Calculated properties

Q: What does PET-OMat-S (machine-learned potential) give for D022 VAl3?
A: The mean atomic volume is 15 Å³ per atom.

Task: estimate the MS2 result for BaSrGe [No. 216].
Answer: mean atomic volume 40 Å³ per atom